Simulation summary

Compound & Space group & Method & Remark & Result \\
\hline
dysprosium iron silicide (DyFe2Si2) & I4/mmm, #139 & r2SCAN & 4f moments left out & largest atom-resolved magnetic moment 2.60 Bohr magnetons; saturation magnetisation μ_0M_s 0.75 T; spin polarization ratio at the Fermi energy (absolute value) 12 %; FM stabilisation energy against the most favourable competing order 38 meV per magnetic atom \\
SmMnAlO5 & Pbam & r2SCAN+U & 4f moments left out & largest atom-resolved magnetic moment 2.59 Bohr magnetons; saturation magnetisation μ_0M_s 0.00 T; FM stabilisation energy against the most favourable competing order -10 meV per magnetic atom \\
UCr$_2$O$_6$ & P-31m & r2SCAN & - & largest atom-resolved magnetic moment 2.29 Bohr magnetons; saturation magnetisation μ_0M_s 0.00 T; FM stabilisation energy against the most favourable competing order -50 meV per magnetic atom \\
PbMn2Cl6 & P-31m & r2SCAN+U+rVV10 & - & largest atom-resolved magnetic moment 4.49 Bohr magnetons; saturation magnetisation μ_0M_s 0.00 T; FM stabilisation energy against the most favourable competing order -2 meV per magnetic atom \\